## Ag3Bi2Sn5 [No. 217]
r2SCAN+rVV10 results
magnetic moment: 0.00 Bohr magnetons per atom

## Cl2Ni7O18Te6 [No. 148]
r2SCAN+U results
ΔEf: -1.21 eV atom⁻¹

## Ga4N5Y [No. 36]
r²SCAN results
atomic volume: 12.0 A^3/atom

## CoPd5Si2 [No. 31], (101) facet
r²SCAN results
surface energy per unit area: 1.49 J m⁻²

## RhSi3 [Cmce]
r²SCAN results
ΔEf: -0.24 eV atom⁻¹

## AuCo3 [No. 59]
r²SCAN results
atomic volume: 12.6 A^3/atom

## Li4PbO4 [Cmcm]
r²SCAN results
compression modulus: 73 GPa

## AsAu3Fe [No. 139]
r2SCAN+rVV10 results
theoretical bandgap: 0.00 eV

## LiNbO8Ta2 [No. 65]
r²SCAN results
ρ: 6.52 g/cm3
atomisation energy per atom: 6.63 eV atom⁻¹
DOS at the Fermi level: 0.219 per eV per atom

## SrZnS2 [Pmn21]
r²SCAN results
atomic volume: 23.6 A^3/atom

## SrAgTiNbO6 [R3]
r²SCAN results
ρ: 5.89 g/cm3
atomisation energy per atom: 6.04 eV atom⁻¹

## GeRaTe4Tl2 [No. 114], compare: mixture
LDA results
DFT-LDA bandgap Eg: 0.00 eV

## Bi2FeW [No. 12]
r2SCAN+rVV10 results
remark: the magnetic order is undecided
largest atom-resolved magnetic moment: 2.99 μ_B
volume magnetization μ0M: 0.33 T
absolute DOS spin polarization at EF: 4 %
lowest energy among non-FM spin configurations, referenced to FM: 0.0 meV per magnetic atom

## MnO5PbZr [No. 148]
r2SCAN+U+rVV10 results
atomic volume: 12.2 A^3/atom

## As4GaInMn3 [No. 156]
r2SCAN+rVV10 results
remark: the magnetic order is undecided
magnetic moment: 1.22 Bohr magnetons per atom

## BaLaCuF7 [P-1]
r²SCAN results
ρ: 5.37 g/cm3
atomisation energy per atom: 5.21 eV atom⁻¹

## BrO6P2Pm [No. 12]
r2SCAN+rVV10 results
ΔEf: -2.60 eV atom⁻¹

## BNi3Pd3Si2 [No. 189]
r²SCAN results
atomic volume: 11.6 A^3/atom

## CMn2Mo [No. 62], double counting: fixed, bands: r2scan, kelvin: 600
r2SCAN+DMFT at 600 K with a fixed double counting, paramagnetic results
DMFT spectral gap in the paramagnetic state: 0.0 eV
maximum single-axis long-lived local moment of the paramagnetic phase from DMFT: 0.57 μ_B
largest single-axis instantaneous local moment from dynamical mean-field theory: 2.09 μ_B

## B12MgSi2 [No. 36]
diffusion Monte Carlo on cohesion (with LDA's fixed nodes, against r2SCAN) results
change in cohesive energy on going from DFT to diffusion QMC: -0.16 eV atom⁻¹

## AgCu2Mg [No. 156]
r²SCAN results
atomic volume: 15.1 A^3/atom

## Ca3N3Ti [No. 63]
r²SCAN results
largest atom-resolved magnetic moment: 0.28 μ_B
volume magnetization μ0M: 0.00 T
lowest energy among non-FM spin configurations, referenced to FM: -76 meV per magnetic atom

## Ba2CrKO12Ru2SrTi [No. 67]
r2SCAN+U results
largest atom-resolved magnetic moment: 2.27 μ_B
volume magnetization μ0M: 0.14 T
lowest energy among non-FM spin configurations, referenced to FM: -200 meV per magnetic atom

## AcMn2P2 [No. 139]
r²SCAN results
largest atom-resolved magnetic moment: 3.55 μ_B
volume magnetization μ0M: 0.00 T
absolute DOS spin polarization at EF: 0.00 %
lowest energy among non-FM spin configurations, referenced to FM: -302 meV per magnetic atom